First-principles data

formula	space group	functional	remark	formation enthalpy [eV atom⁻¹]
Sr4Cu2N	I4/mmm	optB88-vdW	doubtful: it includes the strain energy of another functional's geometry	-0.31
Li2BaSnTe2Se2	Fmm2	DFT (r2SCAN)	-	-1.21